DFT results

| compound | space group | case | functional | remark | result |
|---|---|---|---|---|---|
| 3C-SiC | F-43m | Cd on Si's site, charge -2, no free-carrier scattering | HSE06 (partly with r2SCAN force constants) + T-matrix and Boltzmann transport | the same calculation in r2SCAN missed its lab check on dopants that give free carriers; the defect's scattering is probably a little low; may not be converged in the phonon mesh; from a small supercell, whose images affect the defect strongly | lattice thermal conductivity κ$_L$ (300 K, 1e17 defects/cm³) 535 W/m·K; lattice component of the thermal conductivity at 300 K with 1 × 10¹⁸ defects per cm³ 503 W/m·K; 300 K lattice thermal conductivity at a defect density of 1E19 cm-3 402 W/m·K; phonon thermal conductivity at 300 K and a defect density of 1 × 10²⁰ cm⁻³ 209 W/m·K |
| AlAs | - | Si-on-Al substitution, q = +1, defect density 1×10²⁰ cm⁻³, without phonon-carrier scattering | r2SCAN + T-matrix and Boltzmann transport | this method missed its lab check on dopants that give free carriers; the defect's scattering is probably a little low | lattice thermal conductivity κ$_L$ at 300 K for a boundary mean free path of 20 nm 8.53 W/m·K; lattice thermal conductivity κ$_L$ at 300 K for a boundary mean free path of 100 nm 22.5 W/m·K; lattice thermal conductivity κ$_L$ at 300 K for a boundary mean free path of 1000 nm 51.0 W/m·K |
| MgO | Fm-3m | C on O's site, neutral, 2 unpaired electrons | HSE06 (partly with r2SCAN force constants) + T-matrix and Boltzmann transport | the same calculation in r2SCAN missed its lab check; leaves out scattering by the defect's spin or reorientation; the change in the bonds probably reaches beyond the atoms calculated | lattice thermal conductivity κ$_L$ (300 K, 1e17 defects/cm³) 54.9 W/m·K; lattice component of the thermal conductivity at 300 K with 1 × 10¹⁸ defects per cm³ 54.7 W/m·K; 300 K lattice thermal conductivity at a defect density of 1E19 cm-3 53.7 W/m·K; phonon thermal conductivity at 300 K and a defect density of 1 × 10²⁰ cm⁻³ 46.0 W/m·K; lattice thermal conductivity κ$_L$ (300 K, 1e21 defects/cm³) 25.5 W/m·K |
| AlN | - | Sb-on-Al substitution, q = +2, defect density 1×10²⁰ cm⁻³, without phonon-carrier scattering | HSE06 (partly with r2SCAN force constants) + T-matrix and Boltzmann transport | the same calculation in r2SCAN missed its lab check on dopants that give free carriers; the defect's scattering is probably a little low | in-plane (⊥ c) lattice thermal conductivity at 300 K 127 W/m·K; phonon thermal conductivity parallel to the c-axis at T = 300 K 127 W/m·K |
| rutile SnO$_2$ | P4$_2$/mnm | Sn vacancy, q = -4, defect density 1×10²⁰ cm⁻³, without phonon-carrier scattering | PBEsol (partly with r2SCAN force constants) + T-matrix and Boltzmann transport | the same calculation in r2SCAN missed its lab check on dopants that give free carriers; the defect's scattering is probably a little low; the change in the bonds probably reaches beyond the atoms calculated; a lower structure may have been missed; this charge state may not be the stable one | in-plane (⊥ c) lattice thermal conductivity at 300 K 17.8 W/m·K; phonon thermal conductivity parallel to the c-axis at T = 300 K 24.3 W/m·K |
| GaP | - | Mo-on-Ga substitution, q = -1, defect density 1×10²⁰ cm⁻³, without phonon-carrier scattering | HSE06 (partly with r2SCAN force constants) + T-matrix and Boltzmann transport | the same calculation in r2SCAN missed its lab check on dopants that give free carriers; the defect's scattering is probably a little low; from a small supercell, whose images affect the defect strongly | lattice thermal conductivity κ$_L$ at 300 K for a boundary mean free path of 20 nm 7.67 W/m·K; lattice thermal conductivity κ$_L$ at 300 K for a boundary mean free path of 100 nm 19.6 W/m·K; lattice thermal conductivity κ$_L$ at 300 K for a boundary mean free path of 1000 nm 48.0 W/m·K |
| BN | F-43m | Fe on B's site, charge +1, no free-carrier scattering | PBEsol (partly with r2SCAN force constants) + T-matrix and Boltzmann transport | the same calculation in r2SCAN missed its lab check on dopants that give free carriers; the defect's scattering is probably a little low; from a small supercell, whose images affect the defect strongly | lattice thermal conductivity κ$_L$ (300 K, 1e17 defects/cm³) 864 W/m·K; lattice component of the thermal conductivity at 300 K with 1 × 10¹⁸ defects per cm³ 834 W/m·K; 300 K lattice thermal conductivity at a defect density of 1E19 cm-3 693 W/m·K; phonon thermal conductivity at 300 K and a defect density of 1 × 10²⁰ cm⁻³ 382 W/m·K; lattice thermal conductivity κ$_L$ (300 K, 1e21 defects/cm³) 126 W/m·K |
| GaInZnO$_4$ | R3m | Al-on-In substitution, ordered structure, neutral defects, concentration 1 × 10²⁰ cm⁻³, directionally averaged | HSE06 (partly with r2SCAN force constants) + T-matrix and Boltzmann transport | the same calculation in r2SCAN missed its lab check; the real, disordered material conducts heat much less well | lattice thermal conductivity κ$_L$ at 300 K for a boundary mean free path of 20 nm 5.49 W/m·K; lattice thermal conductivity κ$_L$ at 300 K for a boundary mean free path of 100 nm 9.81 W/m·K; lattice thermal conductivity κ$_L$ at 300 K for a boundary mean free path of 1000 nm 16.7 W/m·K |
| cubic BAs | F-43m | interstitial N, charge +1, no free-carrier scattering, 1e20 defects/cm³ | HSE06 (partly with r2SCAN force constants) + T-matrix and Boltzmann transport | the same calculation in r2SCAN missed its lab check on dopants that give free carriers; from a small supercell, whose images affect the defect strongly; rough, as an atom is too loosely held to be harmonic | lattice thermal conductivity κ$_L$ at 300 K for a boundary mean free path of 20 nm 18.6 W/m·K; lattice thermal conductivity κ$_L$ at 300 K for a boundary mean free path of 100 nm 46.8 W/m·K; lattice thermal conductivity κ$_L$ at 300 K for a boundary mean free path of 1000 nm 84.3 W/m·K |
| GaAs | - | Er-on-Ga substitution, charge state 0, 1×10²⁰ defects per cm³ | r2SCAN + T-matrix and Boltzmann transport | this method missed its lab check | phonon thermal conductivity at 300 K with the defect's mass mismatch but unchanged force constants 28.4 W/m·K; lattice thermal conductivity at 300 K with defect scattering from force-constant changes only 22.8 W/m·K |
| zinc-blende InP | F-43m | Si on P's site, charge -1, no free-carrier scattering, 1e20 defects/cm³ | HSE06 (partly with r2SCAN force constants) + T-matrix and Boltzmann transport | the same calculation in r2SCAN missed its lab check on dopants that give free carriers; the defect's scattering is probably a little low; the change in the bonds probably reaches beyond the atoms calculated | lattice thermal conductivity κ$_L$ at 300 K for a boundary mean free path of 20 nm 4.72 W/m·K; lattice thermal conductivity κ$_L$ at 300 K for a boundary mean free path of 100 nm 12.6 W/m·K; lattice thermal conductivity κ$_L$ at 300 K for a boundary mean free path of 1000 nm 31.8 W/m·K |
| zincblende BP | - | Zr-on-B substitution, 1E20 defects/cm3 of charge +1, Zr relaxes away from the ideal site, phonon scattering by carriers not included | r2SCAN + T-matrix and Boltzmann transport | this method missed its lab check on dopants that give free carriers | lattice thermal conductivity κ$_L$ at 300 K for a boundary mean free path of 20 nm 23.6 W/m·K; lattice thermal conductivity κ$_L$ at 300 K for a boundary mean free path of 100 nm 45.6 W/m·K; lattice thermal conductivity κ$_L$ at 300 K for a boundary mean free path of 1000 nm 68.7 W/m·K |
| bixbyite In$_2$O$_3$ | Ia-3 | Fe in an interstitial position, charge state +2, 4 unpaired electrons, free-carrier scattering neglected, defect concentration 1 × 10²⁰ cm⁻³ | PBEsol (partly with r2SCAN force constants) + T-matrix and Boltzmann transport | the same calculation in r2SCAN missed its lab check on dopants that give free carriers; the defect's scattering is probably a little low; leaves out scattering by the defect's spin or reorientation; may not be converged in the phonon mesh; rough, as an atom is too loosely held to be harmonic | lattice thermal conductivity κ$_L$ at 300 K for a boundary mean free path of 20 nm 2.90 W/m·K; lattice thermal conductivity κ$_L$ at 300 K for a boundary mean free path of 100 nm 4.07 W/m·K; lattice thermal conductivity κ$_L$ at 300 K for a boundary mean free path of 1000 nm 5.81 W/m·K |
| GaN | - | Na-on-Ga substitution, charge state -2, free-carrier scattering neglected, defect concentration 1 × 10²⁰ cm⁻³, directionally averaged | PBEsol (partly with r2SCAN force constants) + T-matrix and Boltzmann transport | the same calculation in r2SCAN missed its lab check on dopants that give free carriers; the defect's scattering is probably a little low | lattice thermal conductivity at 300 K with defect scattering from force-constant changes only 110 W/m·K |
| zinc-blende GaSb | F-43m | Mg on Ga's site, charge -1, no free-carrier scattering, 1e20 defects/cm³ | r2SCAN + T-matrix and Boltzmann transport | this method missed its lab check on dopants that give free carriers | phonon thermal conductivity at 300 K with the defect's mass mismatch but unchanged force constants 32.8 W/m·K |
| β-Si$_3$N$_4$ | - | Sb-on-Si substitution, q = -1, Sb relaxed off-site to a vacancy–interstitial-like geometry, no electron–phonon scattering, defect density 1e20 cm⁻³, isotropic average | PBEsol (partly with r2SCAN force constants) + T-matrix and Boltzmann transport | the same calculation in r2SCAN missed its lab check on dopants that give free carriers; the defect's scattering is probably a little low; this method makes the pure crystal's conductivity far too high | lattice thermal conductivity at 300 K with defect scattering from force-constant changes only 77.8 W/m·K |
| alpha-Ga$_2$O$_3$ | - | Fe in an interstitial position, charge state +2, 4 unpaired electrons, free-carrier scattering neglected, directionally averaged | PBEsol (partly with r2SCAN force constants) + T-matrix and Boltzmann transport | the same calculation in r2SCAN missed its lab check on dopants that give free carriers; the defect's scattering is probably a little low; leaves out scattering by the defect's spin or reorientation | lattice thermal conductivity κ$_L$ (300 K, 1e17 defects/cm³) 15.2 W/m·K; lattice component of the thermal conductivity at 300 K with 1 × 10¹⁸ defects per cm³ 15.2 W/m·K; 300 K lattice thermal conductivity at a defect density of 1E19 cm-3 14.6 W/m·K; phonon thermal conductivity at 300 K and a defect density of 1 × 10²⁰ cm⁻³ 11.5 W/m·K; lattice thermal conductivity κ$_L$ (300 K, 1e21 defects/cm³) 6.09 W/m·K |
| cubic diamond (C) | - | Te at a substitutional site, net charge -1 e, 1 unpaired e⁻, Te relaxed away from the ideal site, free-carrier scattering not included | HSE06 (partly with r2SCAN force constants) + T-matrix and Boltzmann transport | the same calculation in r2SCAN missed its lab check on dopants that give free carriers; leaves out scattering by the defect's spin or reorientation; from a small supercell, whose images affect the defect strongly | lattice thermal conductivity κ$_L$ (300 K, 1e17 defects/cm³) 2560 W/m·K; lattice component of the thermal conductivity at 300 K with 1 × 10¹⁸ defects per cm³ 2240 W/m·K; 300 K lattice thermal conductivity at a defect density of 1E19 cm-3 1240 W/m·K; phonon thermal conductivity at 300 K and a defect density of 1 × 10²⁰ cm⁻³ 354 W/m·K |
| Ge | - | Li in an interstitial position, q = +1, defect density 1×10²⁰ cm⁻³, without phonon-carrier scattering | HSE06 (partly with r2SCAN force constants) + T-matrix and Boltzmann transport | the same calculation in r2SCAN missed its lab check on dopants that give free carriers | LTC at 300 K with the defect modelled as massless and altering only the interatomic force constants 60.0 W/m·K |
| Si | - | Na in an interstitial position, q = +1, defect density 1×10²⁰ cm⁻³, without phonon-carrier scattering | HSE06 (partly with r2SCAN force constants) + T-matrix and Boltzmann transport | the same calculation in r2SCAN missed its lab check on dopants that give free carriers | LTC at 300 K with the defect modelled as massless and altering only the interatomic force constants 129 W/m·K |
| rutile GeO2 | P42/mnm | S on O's site, neutral, 1e20 defects/cm³ | r2SCAN + T-matrix and Boltzmann transport | this method missed its lab check | in-plane (⊥ c) lattice thermal conductivity at 300 K 34.2 W/m·K; phonon thermal conductivity parallel to the c-axis at T = 300 K 57.1 W/m·K |
| cubic AlP | - | Al vacancy, charge state -3, free-carrier scattering neglected | r2SCAN + T-matrix and Boltzmann transport | this method missed its lab check on dopants that give free carriers; the defect's scattering is probably a little low; the change in the bonds probably reaches beyond the atoms calculated; a lower structure may have been missed; this charge state may not be the stable one | lattice thermal conductivity κ$_L$ (300 K, 1e17 defects/cm³) 105 W/m·K; lattice component of the thermal conductivity at 300 K with 1 × 10¹⁸ defects per cm³ 103 W/m·K; 300 K lattice thermal conductivity at a defect density of 1E19 cm-3 86.2 W/m·K; phonon thermal conductivity at 300 K and a defect density of 1 × 10²⁰ cm⁻³ 44.3 W/m·K; lattice thermal conductivity κ$_L$ (300 K, 1e21 defects/cm³) 15.2 W/m·K |
| wurtzite BeO | P6$_3$mc | As-on-O substitution, charge state -1, free-carrier scattering neglected, defect concentration 1 × 10²⁰ cm⁻³, directionally averaged | r2SCAN + T-matrix and Boltzmann transport | this method missed its lab check on dopants that give free carriers; the change in the bonds probably reaches beyond the atoms calculated | phonon thermal conductivity at 300 K with the defect's mass mismatch but unchanged force constants 182 W/m·K |
| zincblende Ge$_{0.5}$Si$_{0.5}$ | - | Bi-on-Ge substitution, ordered approximant, net defect charge +1 e, e-ph scattering omitted | PBEsol (partly with r2SCAN force constants) + T-matrix and Boltzmann transport | the same calculation in r2SCAN missed its lab check on dopants that give free carriers; the real, disordered material conducts heat much less well | lattice thermal conductivity κ$_L$ (300 K, 1e17 defects/cm³) 107 W/m·K; lattice component of the thermal conductivity at 300 K with 1 × 10¹⁸ defects per cm³ 97.7 W/m·K; 300 K lattice thermal conductivity at a defect density of 1E19 cm-3 75.1 W/m·K; phonon thermal conductivity at 300 K and a defect density of 1 × 10²⁰ cm⁻³ 40.4 W/m·K; lattice thermal conductivity κ$_L$ (300 K, 1e21 defects/cm³) 14.4 W/m·K |